First-principles data

| crystal | system | functional | remark | result |
|---|---|---|---|---|
| bare cubic TaN(100), distorted | reaction [C4H9O3P]H* + MoCl5 → [C4H9O3P]MoCl4* + HCl at a full inhibitor layer of butylphosphonic acid (bound by BuPO3H2 → PC4H10O3* + ½ H2; 5.2 per nm²), less one molecule per cell,, 1.54 nm² cell | optB88-vdW//r2SCAN+rVV10 | not checked against measurements; a structure isn't fully relaxed; from a constrained structure, not a true saddle; the adsorbed precursor is ionized, so this holds only at about one per cell; the ideal slab's distortion is peculiar to this cell; the reference layer relaxed to a lower form; the true top may be higher | ETS − EIS, with the adsorbed state as initial state (IS) 2.59 eV |
| hydroxylated m-HfO2(-111) (2.3 terminal OH/nm², 2.3 bridging OH/nm²) | reaction C4H9S* + H* → BuSH at a full inhibitor layer of butanethiol (bound by BuSH + OH* → C4H9S* + H2O; 3.8 per nm²), 1.31 nm² cell | HSE06-D3(BJ)//r2SCAN+rVV10 | r2SCAN+rVV10 missed its lab check on layers' densities and losses; the saddle may be that of another motion | Ea 0.94 eV |
| Si(100)-(2×1), with one Cl on each dimer atom | reaction Hf(MeCp)2Me(OMe) → HfC13H17O(Cl)* + CH3* (in which the surface's Si-Cl bond parts, with what it took from the surface in brackets; Hf(MeCp)2Me(OMe) = methoxo(methyl)bis(methylcyclopentadienyl)hafnium), 1.18 nm² cell | rev-vdW-DF2//r2SCAN+rVV10 | r2SCAN+rVV10 missed its lab check on barriers | ETS − EIS, with the adsorbed state as initial state (IS) 1.66 eV; energy of the transition state with respect to the separated reactants 1.09 eV |
| H-covered Ru(0001) (1 ML, fcc sites) | reaction Ru(dmbd)(CO)3 → Ru(dmbd)(CO)2* + CO* (Ru(dmbd)(CO)3 = tricarbonyl(2,3-dimethylbutadiene)ruthenium), 1.01 nm² cell | rev-vdW-DF2//r2SCAN+rVV10 | r2SCAN+rVV10 missed its lab check on barriers; the saddle may be that of another motion | ETS − EIS, with the adsorbed state as initial state (IS) 1.02 eV; energy of the transition state with respect to the separated reactants 0.46 eV |
| clean (100)-oriented TiN surface | reaction MoCl5 → MoCl4* + Cl* at a full inhibitor layer of octylphosphonic acid (bound by OctPO3H2 → PC8H18O3* + ½ H2; 5.0 per nm²), less one molecule per cell,, 1.78 nm² cell | rev-vdW-DF2//r2SCAN+rVV10 | not checked against measurements; an unconfirmed saddle; the adsorbed precursor is ionized, so this holds only at about one per cell | ETS − EIS, with the adsorbed state as initial state (IS) 0.70 eV |
| NH2-terminated α-cristobalite SiO2(101) (4.9 NH2/nm²) | reaction N-H* + MoOCl4 → N-MoCl4(OH)*, 1.63 nm² cell | HSE06-D3(BJ)//r2SCAN+rVV10 | r2SCAN+rVV10 missed its lab check on barriers; other bonds change too; the saddle may be that of another motion; the slab has a lower form; the surface is metastable, as it has a lower form | ETS − EIS, with the adsorbed state as initial state (IS) 1.59 eV; energy of the transition state with respect to the separated reactants 0.23 eV |
| hydroxylated monoclinic ZrO2(-111), with 4.5 bridging OH per nm², carrying the product of O-H* + Ru(EtCp)(dmpd) → O-Ru(EtCp)* + Hdmpd | reaction Ru(EtCp)* + H2 → RuH(EtCp)* + H* (with that H on an atom that held the fragment), 1.33 nm² cell | ωB97M-V//r2SCAN+rVV10 | not checked against measurements; a barrierless path may exist; includes a rearrangement of the surface; the adsorbed and transition states count from slightly different forms of the surface; the reference surface relaxed to a lower form; the surface rearranged as it relaxed | ETS − EIS, with the adsorbed state as initial state (IS) 0.49 eV |
| a-Si3N4 slab terminated by NH2 (4.3 nm⁻²) and NH (4.3 nm⁻²) | reaction N-[C6H12BO2]* + Hf(NMe2)4 → N-Hf(NMe2)3* + [C6H12BO2]NMe2 (Hf(NMe2)4 = tetrakis(dimethylamido)hafnium) at a full inhibitor layer of pinacolborane (bound by HBpin + H* → BC6H12O2* + H2; 1.7 per nm²), less one molecule per cell,, 1.16 nm² cell | ωB97M-V//r2SCAN+rVV10 | not checked against measurements; crowded by its periodic images; its edge-sharing tetrahedra may be unusually reactive; one patch of a glass that a learned potential made; the slab has a lower form | ETS − EIS, with the adsorbed state as initial state (IS) 2.37 eV |
| bare C54-TiSi2(001) | reaction C4H9S* → C4H8 + SH* at a full inhibitor layer of butanethiol (bound by BuSH → C4H9S* + H*; 5.1 per nm²), 1.57 nm² cell | optB88-vdW//r2SCAN+rVV10 | r2SCAN+rVV10 missed its lab check on layers' densities and losses; the slab has a lower form | Ea 1.63 eV; reaction energy before product desorption 0.98 eV; E_rxn, separated final state 1.64 eV; by-product desorption energy 0.66 eV |
| amorphous TiO2 with 4.1 OH per nm², carrying the product of O-H* + Ru(C6H6)(chd) → O-Ru(C6H6)(chd·H)* | reaction Ru(C6H6)(chd·H)* + H2 → RuH(C6H6)(chd·H)* + H* (with that H on an atom that held the fragment), 1.46 nm² cell | HSE06-D3(BJ)//r2SCAN+rVV10 | not checked against measurements; a lower path may exist; one patch of a glass that a learned potential made | ETS − EIS, with the adsorbed state as initial state (IS) 1.12 eV; energy of the transition state with respect to the separated reactants 1.00 eV |
| amorphous MoO3 with 4.1 OH per nm² (a model of molybdenum's native oxide), carrying the product of Ru(chd)(CO)3 → Ru(chd)(CO)2* + CO | reaction Ru(chd)(CO)2* + H2 → RuH(chd)(CO)2* + H* (with that H on an atom that held the fragment), 1.46 nm² cell | HSE06-D3(BJ)//r2SCAN+rVV10 | not checked against measurements; a spin crossing wasn't calculated; its electronic state is in doubt; one patch of a glass that a learned potential made; the precursor's own reaction is doubtful | ETS − EIS, with the adsorbed state as initial state (IS) 0.32 eV; energy of the transition state with respect to the separated reactants 0.22 eV |
| OH-terminated hexagonal La2O3(0001) at a coverage of 10.0 OH nm⁻² | reaction [C4H9S]* + Ru(EtCp)2 → EtCp* + [C4H9S]Ru(EtCp) (Ru(EtCp)2 = bis(ethylcyclopentadienyl)ruthenium) at a full inhibitor layer of butanethiol (bound by BuSH + OH* → C4H9S* + H2O; 5.8 per nm²), 1.20 nm² cell | r2SCAN+rVV10 | not checked against measurements; crowded by its periodic images; from a constrained structure, not a true saddle; the slab has a lower form; the surface has many forms, and lower ones may exist | ETS − EIS, with the adsorbed state as initial state (IS) 10.59 eV |